Computed values

1. diantimony tritelluride, Te PKA, quintuple-layer tetradymite, 3 bonded Sb, 140 atoms at 0 K with the r2SCAN+rVV10 lattice, PKA direction roughly 3° from [11-20], 42° from pointing at a bonded neighbour, its line passing 0.2 Å from the Te atom 4.3 Å ahead, a single 8.29 eV recoil event: r²SCAN molecular dynamics displacement of the primary knock-on atom from its lattice site at 8.04 fs 0.28 angstrom, displacement of the primary knock-on atom from its lattice site at 11.25 fs 0.40 angstrom, displacement of the primary knock-on atom from its lattice site at 17.78 fs 0.62 angstrom, displacement of the primary knock-on atom from its lattice site at 24.56 fs 0.84 angstrom, displacement of the primary knock-on atom from its lattice site at 35.59 fs 1.17 angstrom, displacement of the primary knock-on atom from its lattice site at 52.42 fs 1.60 angstrom